First-principles data

Ge2N2O (Cmc21), +2.4% uniaxial strain along [001], other dimensions held / PBE / theoretical lowest direct bandgap 2.497 eV
tetragonal Ba3Sr3Ge2S2 (P-4m2), in the Ba3Sr3Pb2S2 lattice / PBE0 / theoretical energy band gap 0.6 eV
MgCdSn8Se10 (P3m1), on the lattice of MgCdZn8Se10 / r2SCAN / mean nearest-neighbour (NN) spacing 2.518 Å / avg. NN distance at the Sn site (4 neighbors) 2.589 Å
Cs2AgCrCl6 (P-3m1), -1% uniaxial strain along [11-20] / HSE06 / maximum site-projected spin moment 3.013 μB